r2SCAN meta-GGA run on Cu3Au (Pm-3m), cleavage fracture on (100) planes, AuCu₃-type structure, d = 1.87 Å at the cleavage plane, terminations Cu and Cu–Au finished: unrelaxed E_sep (opening δ = 1.05 Å) = 1.781 J/m², unrelaxed E_sep (opening δ = 1.4 Å) = 2.249 J/m², unrelaxed E_sep (opening δ = 1.9 Å) = 2.665 J/m², unrelaxed E_sep (opening δ = 2.6 Å) = 2.943 J/m², unrelaxed E_sep (opening δ = 3.6 Å) = 3.076 J/m², rigid separation energy in the large-separation limit = 3.110 J/m²
r2SCAN meta-GGA run on iron monoaluminide (Pm-3m), cleavage fracture on (211) planes, interlayer spacing 1.16 Å at the cut, mixed Fe/Al termination on both faces (remark: a lower, probably false magnetic state was set aside) finished: unrelaxed E_sep (opening δ = 1.4 Å) = 4.235 J/m², unrelaxed E_sep (opening δ = 1.9 Å) = 5.140 J/m², unrelaxed E_sep (opening δ = 2.6 Å) = 5.760 J/m², unrelaxed E_sep (opening δ = 3.6 Å) = 6.057 J/m², rigid separation energy in the large-separation limit = 6.153 J/m²